First-principles data

| Crystal | Symmetry | Case | Theory | Result |
|---|---|---|---|---|
| Zn5In2O8 | I-4m2 | - | SevenNet-0 (machine-learned potential) | ΔEf -1.4 eV per atom |
| Al₂V₃Mo₂ | #166 | - | DFT-r2SCAN | calculated bandgap 0.0 eV |
| ordered CGe₀.₅Si₀.₅ | #160 | at a pressure of 8 GPa | mTASK | mean density of states in a window of roughly ±0.2 eV centred on EF 0.211 states/eV per atom |
| ScTaC₂ | #59 | uniaxial strain ∥ [100]: -3% | revTPSS | mean density of states in a window of roughly ±0.2 eV centred on EF 0.152 states/eV per atom |